[ωB97X-D3(BJ)] ligand-exchange pathway from ReF₆ + BH₃ to ReHF₅ + BH₂F in the gas phase: distance between the newly bonded Re and H atoms in the first product = 1.64 Å, first-product Mayer bond order for the newly created Re–H bond = 0.95, Hirshfeld partial charge on the Re atom of the first product = 0.83 e, length of the newly formed B–F bond in the second product = 1.32 Å, second-product Mayer bond order for the newly created B–F bond = 1.21, Hirshfeld charge at the B center of the second product = 0.26 e